{"compound": "Al3BeZr2", "space_group": "R-3m, #166", "system": "(02-21) slab", "method": "r2SCAN", "E_vac − E_F [eV]": 4.03}
{"compound": "NdNa5O4", "space_group": "Immm, #71", "method": "r2SCAN", "remark": "4f moments left out", "net magnetization [Bohr magnetons per atom]": 0.00}
{"compound": "Pd2CsAs2", "space_group": "Pnma, #62", "system": "(100) slab", "method": "r2SCAN", "E_surf [J/m²]": 0.26}
{"compound": "Cr5Mn2SbO12", "space_group": "P-1, #2", "method": "r2SCAN+U", "shear modulus G [GPa]": 89, "elastic modulus (E) [GPa]": 231}
{"compound": "Ag2Pt2B", "space_group": "P4/mbm, #127", "system": "face: (0 0 1)", "method": "r2SCAN", "area fraction of {001} facets in the Wulff shape [%]": 20}
{"compound": "SnNi2Zr2", "space_group": "P4/mbm, #127", "system": "compare: mixture", "method": "RPBE against the same mixture", "RPBE reaction energy for formation from the competing phases [meV atom⁻¹]": 25}
{"compound": "SnLa2", "space_group": "I4/mmm, #139", "system": "(105) slab", "method": "r2SCAN+rVV10", "E_vac − E_F [eV]": 2.73}
{"compound": "AlSm3S6", "space_group": "Cmc21, #36", "system": "P-on-S substitution", "method": "the study of a defect (r2SCAN, against HSE06's band edges)", "E_f(defect) at E_F = (E_V + E_C)/2 for the most favorable chemical potentials [eV]": 1.20}